## aqueous equilibrium [MoOF2(OH)2]⁻ + HF ⇌ [MoOF3(OH)(H2O)]⁻
PBE0-D3(BJ)/SMD//B3LYP-D4 with 12 explicit outer waters results
remark: not checked against measurements, and ωB97M-V/SMD's mean absolute error on binding constants is 1.8 log units
log10 of the equilibrium constant at 25 °C: 1.7

## elementary step SiClCH3* → SiCH3* + Cl* at the Co/Si-terminated (100) surface of CoSi
optB88-vdW//rev-vdW-DF2 results
remark: not checked against measurements
reaction energy (each species adsorbed separately): 0.15 eV

## β-Si$_3$N$_4$(0001) bearing 6.0 NH$_2$ groups and 6.0 NH groups per nm², reaction N-SiH2Cl* + H → N-SiHCl* + H2 (hydrogen abstraction by a radical; following N-H* + SiH2Cl2 → N-SiH2Cl* + HCl; the grafted Si is bonded to one NH of the surface), 1.50 nm² cell
ωB97M-V//r²SCAN+rVV10 results
remark: not checked against measurements
activation barrier (from the adsorbed state): 0.10 eV
transition-state energy (relative to the separated reactants): 0.16 eV
reverse barrier (from the adsorbed products): 0.67 eV
overall barrier (largest rise from any state to a later one, desorption included): 0.16 eV

## InGaZnO$_4$ in the amorphous phase, Ga atom (bonded to 4 O; 3.24 Å from the defect) at an O vacancy (charge 0; the missing O was bonded to 3 In and 1 Zn; nearest metals Zn at 1.6 Å, In at 2.0 Å, In at 2.3 Å, In at 2.5 Å and Zn at 3.0 Å)
LAK on r²SCAN geometries results
remark: such values missed their lab check; a learned potential made the glass
quadrupole coupling C_Q of ⁷¹Ga: -18.2 MHz

## aqueous conversion of [Ta(H2PO4)2(OH)3(H2O)] (octahedral, singlet, ligand bound by 2 phosphoryl O, protonated at phosphoryl O ×4) to [Ta(H2PO4)2(OH)3] (octahedral, singlet, ligand bound by 3 phosphoryl O, protonated at phosphoryl O ×4), balanced by liquid water; ligand, in any protonation state: phosphate
r²SCAN-D4/SMD//B3LYP-D4 with no outer waters results
remark: not checked against measurements
standard Gibbs energy change at 25 °C: 25.7 kJ/mol

## H-Ge(110) surface with each top Ge atom singly terminated, etch step (*Ge)(*GeH)2GeH + MeOH(g) → (*Ge)(*GeH)2Ge(OCH3) + H2(g) (MeOH replacing H), 1.36 nm² cell
RPBE//r²SCAN+rVV10 results
remark: not checked against measurements
adsorption energy before reaction (negative if bound): 0.08 eV
reaction energy (from the separated reactants to the separated products): 0.14 eV
reaction energy (from the separated reactants to the adsorbed products, before desorption): 0.16 eV
desorption energy of the gaseous product: -0.02 eV

## zinc-blende SiGe (F$\bar{4}$3m, cubic), Hg incorporated on the Si sublattice (Hg$_{\mathrm{Si}}$), an ordered alloy, net spin 1 μB at charge -1 and 0 μB at charge -2
DFT (r2SCAN) results
remark: less sure for a partly filled level; this method missed its lab check
transition level above valence band (-1/-2): 0.49 eV
transition level below conduction band (-1/-2): 0.29 eV

## Ru_i in amorphous Y$_2$Si$_2$O$_7$, charge +3, mean over cells' lowest sites
DFT (r2SCAN) results
remark: a learned potential made the glass
Bader charge of Ru: 1.52 e
net spin moment: 2 μB

## lone iridium adatom at an A step on Ir(111) whose edge has manganese in every second site
transition-state theory on RPBE with PBEsol's prefactor results
remark: the same calculation in r2SCAN+rVV10 missed its lab check on barriers; the adatom is metastable, as it's lower once it enters or rearranges the surface; the added element's arrangement is assumed
rate per path of hopping along the step's foot (25 °C): 7.1e-10 s⁻¹
rate per path of hopping along the step's foot (100 °C): 1.7e-05 s⁻¹
rate per path of hopping along the step's foot (250 °C): 1.7 s⁻¹
rate per path of hopping along the step's foot (400 °C): 1000 s⁻¹

## Mo(110)-(2×1) with 0.5 ML of O in threefold hollow sites, Si atom (bonded to H and 3 C) of intact adsorbed SiHMe3, coverage 0.89 per nm²
PBEsol ΔSCF on r²SCAN+rVV10 geometries results
remark: not checked against measurements; at best metastable, as a reacted form is lower
core-level Si 2p3/2 binding-energy shift (relative to Si bonded to H and 3 C in gaseous SiHMe3, after adding the adsorbate-free surface's work function): -0.63 eV

## gaseous PtI4, name: platinum tetraiodide
ωB97M-V//ωB97X-D3(BJ) results
ground-state spin multiplicity: 3

## bare CoSi2(111), ending in a Si-Co-Si trilayer, surface Co atom (bonded to 7 Si, and to Si of the adsorbate; 0.4 Å below the adsorbate-free surface's top heavy atom) beside reacted SiMeCl3 (split into CH3Cl2Si (on Co and Si) and Cl (on Co and Si)), coverage 0.91 per nm²
r²SCAN ΔSCF on r²SCAN+rVV10 geometries results
remark: its lab check passed, but had no case like this; its calibration, in a metal, may not carry over; other products may be lower
core-level Co 2p3/2 binding energy (from the Fermi level, calibrated to one measured line): 778.82 eV

## hydroxylated m-HfO$_2$(001) surface at a bridging OH coverage of 7.6 nm⁻², band of the rock of CH3 bonded to Si (the highest in wavenumber of 3 such; 3 modes per cell) at the reacting site after the step O-H* + SiMe3(NMe2) → O-SiMe3* + HNMe2, 1.1 nm² cell
DFT (PBEsol) results
remark: such values missed their lab check in r2SCAN+rVV10; the product may have lower forms
harmonic wavenumber (intensity-weighted mean): 825 cm-1

## sapphire (Al$_2$O$_3$), C incorporated on the Al sublattice paired with an Al-site vacancy (C$_{\mathrm{Al}}$–V$_{\mathrm{Al}}$), charge 0, spin 1, about C1 symmetry, nucleus: O with 4 Al at 1.85 to 2.07 Å, 2.45 Å from the atom with the most spin
r²SCAN on HSE06 geometries results
remark: the ground state is unsure; the sign means little, as η is near 1
quadrupole coupling eQVzz/h of ¹⁷O: 0.74 MHz

## reaction SiCl3N(CH3)2* → N(CH3)2* + SiCl3* on Si/Ti-terminated C54-TiSi2(131) (axes a < b < c)
RPBE//rev-vdW-DF2 results
remark: not checked against measurements
reaction energy (each species adsorbed separately): -1.44 eV

## Hf$_2$Si$_2$O$_5$N$_2$ glass, reaction Si-N + H2O → Si-OH + H-N of one molecule with one Si-N bond, lowest found in a search over such bonds
r²SCAN on r²SCAN+rVV10 geometries results
remark: the same calculation in r2SCAN+rVV10 missed its lab check on reaction energies; a learned potential made the glass; the search is unsure in glasses with a metal
reaction energy (from the free gas and the empty glass, negative if favourable): -2.15 eV

## RuCl(CO)* → Ru(CO)* + Cl* on Ru(0001)
harmonic transition-state theory on r²SCAN+rVV10//rev-vdW-DF2 results
remark: the same calculation in rev-vdW-DF2 missed its lab check on barriers
log10 of the forward rate constant in s⁻¹ (200 °C): 8.7
log10 of the forward rate constant in s⁻¹ (300 °C): 9.4
log10 of the forward rate constant in s⁻¹ (400 °C): 9.9
log10 of the backward rate constant in s⁻¹ (300 °C, per site at unit coverages): 10.5

## zinc-blende AlAs (F$\bar{4}$3m, cubic), O incorporated on the As sublattice paired with H at an interstitial site (O$_{\mathrm{As}}$–H$_{\mathrm{i}}$), charge 0, Cs symmetry, local vibrational mode: the 7th highest of 10 found about its light atoms, in a phonon gap
DFT (r2SCAN) results
remark: its lab check passed, but had no case like this; further local modes may be missing
isotope shift of the harmonic wavenumber (D in place of the defect's H): -3.7 cm-1
harmonic H/D wavenumber ratio (D in place of the defect's H): 1.014
isotope shift of the harmonic wavenumber (¹⁸O in place of ¹⁶O at the defect's O): -5.3 cm-1

## gaseous Co(nacnac)3, nacnac: N,N'-dimethyl-2,4-pentanediiminato
PBE0-D3(BJ) results
dipole moment: 0.19 D
HOMO energy: -4.72 eV
calculated HOMO-LUMO gap: 4.33 eV
zero-point energy: 1546.3 kJ/mol
standard entropy at 298 K: 789 J/(mol K)
harmonic wavenumber of the strongest infrared band: 1561 cm-1

## a shorted capacitor of polar (Pca21) Hf0.5Zr0.5O2 (001) between Mo(110) electrodes, 8 cation planes thick, ordered alloy, bcc Mo strained to fit the film, abrupt single-domain model, polarization counted from cubic fluorite, with Ta in place of all the outermost cations and 1/2 O added for each outermost cation at its top interface, at the bottom electrode
TASK on r²SCAN+rVV10 geometries results
remark: the same calculation in r2SCAN+rVV10 missed its lab check; includes any change in the interface's bonding
change in the electron barrier on polarization switching (pointing away from the electrode minus toward it): 0.16 eV

## TaCl$_5$ on dried a-SiO$_2$, free OH density 1.4 × 10¹⁴ cm⁻², with strained, exposed Si, coverage 0.69 per nm², intact
RPBE-D3//r²SCAN+rVV10 results
remark: the same calculation in r2SCAN+rVV10 missed its lab check; one small patch, and a learned potential made the glass; the surface is metastable, as it has a lower form; at best metastable, as a reacted form is lower in r2SCAN+rVV10; a bond of the surface opens
adsorption energy (negative if bound): -0.78 eV

## SiFI on the Si-terminated PtSi(011) surface (axes b < a < c)
rev-vdW-DF2 results
net Bader charge on the adsorbate: 0.21 e
work function change on adsorption (one adsorbate per 1.58 nm²): 0.18 eV
highest harmonic wavenumber of the adsorbate: 793 cm-1

## cleavage of the CuI–I bond in gas-phase CuI$_2$
CCSD(T)//ωB97X-D3(BJ) results
remark: not checked against measurements
bond dissociation energy at 0 K: 1.50 eV

## gas-phase reaction [LuBr3]2 → 2 LuBr3
a collision-limit estimate on r²SCAN-D4//PBE0-D3(BJ) results
remark: not checked against measurements
log10 of an upper bound on the high-pressure rate constant in s⁻¹ (200 °C): -4.7
log10 of an upper bound on the high-pressure rate constant in s⁻¹ (300 °C): -0.6
log10 of an upper bound on the high-pressure rate constant in s⁻¹ (400 °C): 2.4